Simulation summary

When orthorhombic Al4Sb2O9 (Pbam) is calculated with DFT (r2SCAN), the bulk modulus is 125 GPa.